Calculated properties

Compound; Theory; Remark; Static dielectric constant
Al–Ge–Si–O glass (18.6 at.% Al, 10.2 at.% Ge, 7.7 at.% Si and 63.6 at.% O); r2SCAN; a learned potential made the glass; 6.95
GeAsTe glass (atomic ratio Ge:As:Te = 27:5:68); r2SCAN; a learned potential made the glass; 27.6
In–Sn–Mg–W–O glass (10.7 at.% In, 9.3 at.% Sn, 8.5 at.% Mg, 7.1 at.% W and 64.4 at.% O); r2SCAN; a learned potential made the glass; 15.0
B–Ca–Si–O glass (21.9 at.% B, 12.8 at.% Ca, 6.6 at.% Si and 58.8 at.% O); r2SCAN; a learned potential made the glass; 6.76
amorphous Si37N23H22C18 at 2.728 g/cm³; r2SCAN; a learned potential made the glass; 8.65
Sn–Al–In–O glass (23 at.% Sn, 10.6 at.% Al, 1.8 at.% In and 64.6 at.% O); r2SCAN; a learned potential made the glass; 13.8
Al–Hf–Y–Sr–O glass (22.9 at.% Al, 11.1 at.% Hf, 2.3 at.% Y, 1.9 at.% Sr and 61.8 at.% O); r2SCAN; a learned potential made the glass; 11.8
Zr31.7Ti1.7O66.7 glass; r2SCAN; a learned potential made the glass; 25.5